Computed values

amorphous SiO2 with 4.1 OH per nm², reaction [C4H10O2Si]H* + MoCl5 → [C4H10O2Si]MoCl4* + HCl at a full inhibitor layer of butyltrihydroxysilane (bound by Si(nBu)(OH)3 + H* → SiC4H11O2* + H2O; 2.8 per nm²), 1.45 nm² cell, gas at 10 Pa
functional: transition-state theory on HSE06-D3(BJ)//r2SCAN+rVV10
remark: not checked against measurements; one patch of a glass that a learned potential made; the separated products may be too high; the slab has a lower form; with estimated vibrations
Arrhenius activation energy for desorption of the gaseous product at 400 °C: 0.21 eV
decadic logarithm of the rate constant for release of the gaseous product from the surface in s⁻¹ at 400 °C: 12.8

amorphous Si3N4 with 4.3 NH2 and 4.3 NH per nm², reaction [CH3O3S]* + HfCl4 → Cl* + [CH3O3S]HfCl3 at a full inhibitor layer of methanesulfonic acid (bound by MeSO3H + NH2* → CH3SO3* + NH3; 3.4 per nm²), 1.16 nm² cell, gas at 10 Pa
functional: transition-state theory on HSE06-D3(BJ)//r2SCAN+rVV10
remark: not checked against measurements; its edge-sharing tetrahedra may be unusually reactive; one patch of a glass that a learned potential made; the slab has a lower form; with estimated vibrations
Arrhenius activation energy for desorption of the gaseous product at 250 °C: 1.13 eV
decadic logarithm of the rate constant for release of the gaseous product from the surface in s⁻¹ at 250 °C: 8.4

amorphous HfO2 with 6.7 OH per nm², reaction O-H* + HfCp2Me2 → O-Hf(C5H5)2Me* + CH4 (HfCp2Me2 = bis(cyclopentadienyl)dimethylhafnium), 1.19 nm² cell, gas at 10 Pa
functional: transition-state theory on rev-vdW-DF2//r2SCAN+rVV10
remark: not checked against measurements; one patch of a glass that a learned potential made
Arrhenius activation energy for desorption of the gaseous product at 250 °C: 0.16 eV
decadic logarithm of the rate constant for release of the gaseous product from the surface in s⁻¹ at 250 °C: 11.4

amorphous Al2O3 with 7.2 OH per nm², reaction [CH3O3S]* + MoCl5 → Cl* + [CH3O3S]MoCl4 at a full inhibitor layer of methanesulfonic acid (bound by MeSO3H + OH* → CH3SO3* + H2O; 3.6 per nm²), 1.11 nm² cell, gas at 10 Pa
functional: transition-state theory on rev-vdW-DF2//r2SCAN+rVV10
remark: not checked against measurements; in the adsorbed product the ligand only bridges to the surface; one patch of a glass that a learned potential made; the slab has a lower form; with estimated vibrations
Arrhenius activation energy for desorption of the gaseous product at 400 °C: 1.09 eV
decadic logarithm of the rate constant for release of the gaseous product from the surface in s⁻¹ at 400 °C: 12.6

amorphous MoO3 with 4.1 OH/nm² (model of the native oxide on Mo), reaction O-H* + Hf(NMe2)4 → O-Hf(NMe2)3* + HNMe2 (Hf(NMe2)4 = tetrakis(dimethylamido)hafnium) at a full inhibitor layer of butanethiol (bound by BuSH + OH* → C4H9S* + H2O; 4.1 per nm²), less one molecule per cell,, in-plane cell area 1.46 nm², pressure of the gas 10 Pa
functional: transition-state theory on optB88-vdW//r2SCAN+rVV10
remark: not checked against measurements; an upper limit; one patch of a glass that a learned potential made; with estimated vibrations
Arrhenius activation energy for desorption of the gaseous product at 250 °C: 1.14 eV
decadic logarithm of the rate constant for release of the gaseous product from the surface in s⁻¹ at 250 °C: 7.7
log10 of the reactive sticking probability at 250 °C: 0.0

θ-TaN(0001), with a full layer of NH in the places of the next N, reaction N-H* + HfCl4 → N-HfCl3* + HCl, in-plane cell area 0.89 nm², pressure of the gas 10 Pa
functional: transition-state theory on r2SCAN+rVV10
remark: not checked against measurements; its electronic state is in doubt
Arrhenius activation energy for desorption of the gaseous product at 250 °C: 0.38 eV
log₁₀ of the Arrhenius prefactor for desorption of the gaseous reaction product, in s⁻¹, at 250 °C: 14.3
decadic logarithm of the rate constant for release of the gaseous product from the surface in s⁻¹ at 250 °C: 10.7

amorphous TiO2 with 4.1 OH/nm², reaction O-H* + Hf(OtBu)4 → O-Hf(OtBu)3* + tBuOH (Hf(OtBu)4 = tetrakis(tert-butoxo)hafnium), in-plane cell area 1.46 nm², pressure of the gas 10 Pa
functional: transition-state theory on optB88-vdW//r2SCAN+rVV10
remark: not checked against measurements; an upper limit; one patch of a glass that a learned potential made; the path is probably at a poor site
Arrhenius activation energy for desorption of the gaseous product at 250 °C: 0.82 eV
decadic logarithm of the rate constant for release of the gaseous product from the surface in s⁻¹ at 250 °C: 10.7

amorphous WO3 with 4.1 × 10¹⁴ OH/cm² (model of W native oxide), reaction O-H* + MoCp2H2 → O-MoH2(C5H5)* + CpH (MoCp2H2 = bis(cyclopentadienyl)dihydridomolybdenum), in-plane cell area 1.46 nm², pressure of the gas 10 Pa
functional: transition-state theory on rev-vdW-DF2//r2SCAN+rVV10
remark: not checked against measurements; one patch of a glass that a learned potential made
Arrhenius activation energy for desorption of the gaseous product at 250 °C: 1.05 eV
decadic logarithm of the rate constant for release of the gaseous product from the surface in s⁻¹ at 250 °C: 8.9

amorphous Ta2O5 with 4.7 OH per nm², reaction [C4H9S]* + MoO2Cl2 → Cl* + [C4H9S]MoO2Cl at a full inhibitor layer of butanethiol (bound by BuSH + OH* → C4H9S* + H2O; 3.1 per nm²), 1.27 nm² cell, gas at 10 Pa
functional: transition-state theory on optB88-vdW//r2SCAN+rVV10
remark: not checked against measurements; one patch of a glass that a learned potential made; the slab has a lower form; with estimated vibrations
Arrhenius activation energy for desorption of the gaseous product at 400 °C: 1.36 eV
decadic logarithm of the rate constant for release of the gaseous product from the surface in s⁻¹ at 400 °C: 10.3

AlN(0001), with NH2 on three in four of the top Al atoms and NH3 on the rest, reaction Mo(CO)6 → Mo(CO)5* + CO, 1.00 nm² cell, gas at 10 Pa
functional: transition-state theory on ωB97M-V//r2SCAN+rVV10
remark: not checked against measurements; the polar slab has an unscreened field
Arrhenius activation energy for desorption of the gaseous product at 250 °C: 0.11 eV
decadic logarithm of the rate constant for release of the gaseous product from the surface in s⁻¹ at 250 °C: 12.7

Cu2O(100) with 5.6 bridging OH/nm² (model of native copper oxide), reaction O-H* + WF6 → O-WF5* + HF, in-plane cell area 1.43 nm², pressure of the gas 10 Pa
functional: transition-state theory on HSE06-D3(BJ)//r2SCAN+rVV10
remark: not checked against measurements
Arrhenius activation energy for desorption of the gaseous product at 250 °C: 0.48 eV
decadic logarithm of the rate constant for release of the gaseous product from the surface in s⁻¹ at 250 °C: 11.0

O-terminated TiN(111) with 1 ML O on the sites of the next N layer and H on 1/3 of the O atoms, reaction Ru(chd)(CO)3 → Ru(chd)(CO)2* + CO (Ru(chd)(CO)3 = tricarbonyl(1,3-cyclohexadiene)ruthenium), in-plane cell area 0.93 nm², pressure of the gas 10 Pa
functional: transition-state theory on optB88-vdW//r2SCAN+rVV10
remark: not checked against measurements
Arrhenius activation energy for desorption of the gaseous product at 250 °C: 0.25 eV
decadic logarithm of the rate constant for release of the gaseous product from the surface in s⁻¹ at 250 °C: 12.1